Computed values

Crystal; Space group; Theory; Γ-point frequency of the computational cell's topmost phonon branch [cm^-1]; Energy relative to the I4/m ordering [meV per atom]
lanthanum scandium aluminum oxide (La2ScAlO6); #127; SevenNet-0 (machine-learned potential); 724.7; 5.412